Simulation summary

rev-vdW-DF2 gives interstitial Cl in the Mo(111) subsurface (1.9 Cl/nm², most stable site at a depth of 2.15–4.3 Å) a largest displacement of a host atom of 0.67 Å and a strain energy of the host lattice of 4.14 eV.
rev-vdW-DF2 predicts that Ru(0001) with O at the transition state for inward diffusion (adsorbed oxygen at 10.5 atoms per nm² (6 per cell), only the most loosely bound atom going subsurface, between its most favorable sites on the surface and at most 2.15 Å below it) has a largest displacement of a host atom (in the cell, from all its O atoms together) of 1.38 Å and a strain energy of the host lattice (in the cell, from all its O atoms together) of 3.61 eV.
rev-vdW-DF2 predicts that F* on Co/Si-terminated CoSi$_2$(110) (least strongly bound atom of the F adlayer (4.9 nm⁻², 4 per cell), lowest-energy site, other adatoms remaining on the surface) has a largest displacement of a host atom (in the cell, from all its F atoms together) of 0.18 Å and a strain energy of the host lattice (in the cell, from all its F atoms together) of 0.59 eV.